Compound	Case	Method	Remark	Result
H/Si(001)-(2×1), H-covered everywhere but the reaction site	reaction SiH3CH3(g) → SiH2CH3* + H* (dissociative adsorption; SiH2CH3 goes to the Ge atom and H to the Si atom) at the two atoms of one dimer (bare Si and bare Ge), 2.36 nm² cell	ωB97M-V//r2SCAN+rVV10 with a CCSD(T) cluster correction	not checked against measurements	adsorption energy before reaction (negative if bound) -0.52 eV; E(product) − E(separated reactants) -2.28 eV
F/Si(111) at a coverage of one F on every top-layer Si atom	etch step (*Si)2SiF2 + H2O(g) → (*Si)SiF2(OH) + *SiH (H2O breaking the Si-Si back bond; once the site has reacted with 1 F2), 1.15 nm² cell	r2SCAN+rVV10	not checked against measurements; an adsorbed atom starts beneath the surface	reactant adsorption energy (negative if bound) -0.39 eV; energy change on forming the product from the separated reactants at the most favourable site identified -1.04 eV
amorphous SiO2 with 4.1 OH per nm²	etch step (*O)3SiF + COF2(g) → (*O)2SiF2 + *OCOF (COF2 breaking the Si-O back bond), at the Si that starts bonded to F at 1.58, O at 1.60, O at 1.61 and O at 1.63 Å, whose 1.63 Å bond breaks, 1.45 nm² cell	rev-vdW-DF2//r2SCAN+rVV10	not checked against measurements; one patch of a glass that a learned potential made; one site of one small amorphous model; the reference surface relaxed to a lower form; the surface is metastable, as it has a lower form	reactant adsorption energy (negative if bound) -0.41 eV; energy change on forming the product from the separated reactants -1.63 eV
α-Al$_{2}$O$_{3}$(0001) slab with a fluorinated surface holding 15.3 F per nm²	ligand transfer F* + AlCl(CH3)2 → Cl* + AlF(CH3)2, which hands Cl to a top Al atom (originally bonded to 3 O and 3 F; already with 2 Cl in place of as many F), 1.37 nm² cell	ωB97M-V//r2SCAN+rVV10	not checked against measurements	adsorption energy before reaction (negative if bound) -0.45 eV